Simulation summary

crystal & space group & theory & result \\
\hline
Cu$_3$SnO$_4$ & Pnnm, No. 58 & r²SCAN+rVV10 & site magnetic moment (max.) 0.63 μB; J$_s$ 0.00 T; E(lowest non-FM order) − E(FM) -9 meV per magnetic atom \\
Mn$_4$Rh$_3$Pt & I4/mmm, No. 139 & r²SCAN+rVV10 & site magnetic moment (max.) 3.78 μB; J$_s$ 0.00 T; absolute DOS spin polarization at E$_F$ 0.00 %; E(lowest non-FM order) − E(FM) -9 meV per magnetic atom \\